Computed values

Ba2AuAlGe2 (Imm2)
functional: PBE
ΔE_f: -0.59 eV atom⁻¹

LaCrOSe2 (Pnma)
functional: r²SCAN
ΔE_f: -2.17 eV atom⁻¹